Calculated properties

formula  symmetry  theory  CIE L*  color coordinate a*  b* value  C* value in CIELAB color space
Ba$_2$MgGa$_4$Ge$_3$  P$\bar{4}$m2, #115  r²SCAN  80  1  -2  2
SrY3Ir8  R3m  r²SCAN  86  0.00  3  3
YPd4Ge12  Im-3  r²SCAN  81  -2  -4  4
Ag4ZnAl7  P-3m1  r²SCAN  90  2  2  3
La$_2$Ni$_2$GeSi  P$\bar{6}$m2, #187  r²SCAN  74  3  5  6
Sr$_2$RuPdN  P4/mmm, #123  r²SCAN  75  2  1  2
Ba$_2$ZnAl$_7$  P$\bar{4}$m2, #115  r²SCAN  82  0.00  -2  2
La2Pt4InAl3  P-4m2  r²SCAN  78  -1  8  8